{"formula": "amorphous In-Ga oxide (In:Ga = 3:1)", "case": "metal atom (of those within 4 Å) whose 1s level changes most at interstitial H (charge +1)", "xc": "r2SCAN ΔSCF", "remark": "not checked against measurements; a learned potential made the glass; some sites aren't minima in HSE06; some sites include a lasting rearrangement of the glass", "Ga 2p ΔBE spread (1σ over the 8 selected sites that are Ga) [eV]": 0.23}